Calculated properties

crystal; space group; method; result
argon; Pm-3n; r²SCAN+D3(BJ); lowest optical phonon at the zone centre (negative if imaginary) 14.96 cm⁻¹
Zn3S2Te; P3m1; PET-OMat-S+D3(BJ) (machine-learned potential); "lowest optical phonon at the zone centre (negative if imaginary) 39.82 cm⁻¹; mean lattice thermal conductivity at 300 K 7.926 W/(m K); lattice thermal conductivity across the c axis at 300 K 8.839 W/(m K); lattice thermal conductivity along the c axis at 300 K 6.099 W/(m K); mean lattice thermal conductivity at 300 K with a single isotope of each element 8.199 W/(m K)"